First-principles data

At the PBEsol level, Ge₂Pd₃PtSi₂ (Pm) (+4.5% shear deformation between [010] and [001]) shows a N(E) within ~0.2 eV of EF of 0.252 states/eV per atom, a strain energy of 7.476 meV/atom and a shear stress τ of 3.457 GPa.
According to PET-OMat-S (machine-learned potential), ZrCS (C2/m) (+2% biaxial strain in the (001) plane) has a strain energy of 8.038 meV/atom and a mean in-plane stress (negative in compression) of 4.042 GPa.
At the PBEsol level, Al₆Se₇ (P2₁/m) shows a crystal density of 4.426 g/cm3, a mean distance to the closest neighbouring atom of 2.528 Å, a unit-cell parameter a of 8.721 Å, a b of 3.787 Å, a lattice parameter c of 16.50 Å and an angle between the a and c axes of the conventional cell of 100.3 °.
At the PBEsol level, HfIn₃N₄ (Pm3̄m) (keeping the HfSc₃N₄ lattice) shows a N(E) within ~0.2 eV of EF of 0.249 states/eV per atom.
At the HSE06 level, IK₄P (R3̄m) shows a calculated minimum direct band gap of 0.698 eV.
According to LDA, GaGe₁₁ (Cm) has an E_f of 0.22 eV atom⁻¹.
At the GW (G0W0@LDA) level, Na₂S (P6₃/mmc) shows a calculated energy band gap of 3.10 eV.
At the PBE level, HgMn₂O₄ (C2/c) shows an average distance from the Hg site to its 4 nearest neighbors of 2.249 Å.
At the PBEsol level, GaMnPt₂ (Fm3̄m) (keeping the Co₂MnGa lattice) shows a largest local spin magnetic moment μ_spin of 3.048 μ_B.
According to r2SCAN+D3(BJ), MoNb₂Se₈W (Pmm2) (uniaxial strain ∥ [001]: -0.75%) has a unit-cell parameter a of 3.390 Å, a b of 12.87 Å, a lattice parameter c of 5.812 Å, a crystal density of 7.187 g/cm3, a mean distance to the closest neighbouring atom of 2.541 Å and a shortest W nearest-neighbour distance of 2.520 Å.
At the PBE+U level, RbK3V2O6 (P63/mcm) shows an E_f of -1.97 eV atom⁻¹.
According to PET-OMat-S (machine-learned potential), ordered InP₀.₂₅As₀.₇₅ (Amm2) has an E_f of -0.23 eV atom⁻¹.